First-principles data

We ran r²SCAN + spin-orbit coupling on orthorhombic K₂ZnPb (Cmcm) and found that its VB spin splitting is 0.00 meV, its α (VB spin splitting) is 0.00 eV Å, its SOC-induced conduction-band spin splitting is 0.00 meV and its conduction band spin splitting parameter αc is 0.00 eV Å.
When orthorhombic MnSn₂SbSe₅ (Cmc2₁) is calculated with hybrid DFT (HSE06), the computed direct band gap is 0.32 eV and the computed band gap in the presence of spin-orbit coupling is 0.25 eV.
We ran r²SCAN + spin-orbit coupling on orthorhombic V₃Mn₄Al (Pmmm) and found that its magnetocrystalline anisotropy energy per unit volume is 0.11 MJ/m³, its magnetic anisotropy ΔE is 0.011 meV per magnetic atom, its anisotropy field is 0.63 T, its κ (magnetic hardness) is 0.85, its upper bound on (BH)_max is 39 kJ/m³ and its spin magnetisation is 0.44 T.
When C3S2Cl4 (P21/c) is calculated with r²SCAN+rVV10, the ⟨q_Bader⟩(C) is 0.03 e, the ⟨q_Bader⟩(S) is 0.45 e and the ⟨q_Bader⟩(Cl) is -0.24 e.
We ran DFT (r2SCAN) on cubic TiNbVSn (F4̄3m) and found that its ⟨q_Bader⟩(Ti) is 0.93 e, its ⟨q_Bader⟩(Nb) is -0.20 e, its ⟨q_Bader⟩(V) is 0.39 e and its ⟨q_Bader⟩(Sn) is -1.12 e.
We ran DFT (r2SCAN) on tetragonal SrTaRuAs₂ (I4̄m2) and found that its formation energy is -0.73 eV atom⁻¹.
When triclinic C₆H₁₈FeHgN₄S₅Sb₂ (P1̄) is calculated with hybrid DFT (HSE06), the computed direct band gap is 2.70 eV and the computed band gap in the presence of spin-orbit coupling is 2.70 eV.
When orthorhombic Sc₂Rh₂Zn (Immm) is calculated with DFT (r2SCAN), the reflectivity (450 nm) is 48 %, the reflectivity (550 nm) is 48 %, the reflectivity (633 nm) is 49 % and the reflectivity (650 nm) is 49 %.
When YMg4Pt5 (P4/mmm) is calculated with DFT (r2SCAN), the Y 4d orbital occupancy per atom is 2.2, the occupied Y 4d band centre relative to EF is -3.28 eV, the Pt 5d orbital occupancy per atom is 9.3 and the occupied Pt 5d band centre relative to EF is -3.31 eV.
When tetragonal Y₂TiAu₃Al₄ (P4̄m2) is calculated with DFT (r2SCAN), the Vzz at the Y nucleus is -3.79 ×10²¹ V/m², the Y quadrupolar asymmetry parameter ηQ is 0.81, the Vzz at the Ti nucleus is -2.13 ×10²¹ V/m², the Ti quadrupolar asymmetry parameter ηQ is 0.00, the magnitude of the Ti quadrupole coupling constant is 12.7 MHz and the highest NQR transition frequency for Ti is 2.73 MHz.
We ran DFT (r2SCAN) on monoclinic Mg₂TiNbN₄ (P2/m) and found that its computed band gap is 0.00 eV.
We ran DFT (r2SCAN) on tetragonal Rb₂CaTa₂O₇ (I4/mmm) and found that its electron effective mass m* is 0.48 m₀.
When Tl2UGeSe4 (P2/m) is calculated with r²SCAN+rVV10, the ⟨q_Bader⟩(Tl) is 0.55 e, the ⟨q_Bader⟩(U) is 1.93 e, the ⟨q_Bader⟩(Ge) is 0.76 e and the ⟨q_Bader⟩(Se) is -0.95 e.
We ran DFT (r2SCAN) on CrMn6Ge6 (P6/mmm) and found that its interband imaginary permittivity ε″ at 0.5 eV is 62, its interband imaginary permittivity ε″ at 0.75 eV is 37, its interband imaginary permittivity ε″ at 1 eV is 29, its interband imaginary permittivity ε″ at 1.25 eV is 24, its interband imaginary permittivity ε″ at 1.5 eV is 18 and its interband imaginary permittivity ε″ at 2 eV is 23.
When orthorhombic LaCuMg₂Se₄ (Cmcm) is calculated with DFT (r2SCAN), the B0 is 67 GPa.
We ran DFT (r2SCAN) on orthorhombic La₅Al₂ (Ibam) and found that its Vzz at the Al nucleus is 0.38 ×10²¹ V/m², its Al quadrupolar asymmetry parameter ηQ is 0.19, its magnitude of the Al quadrupole coupling constant is 1.35 MHz and its highest NQR transition frequency for Al is 0.401 MHz.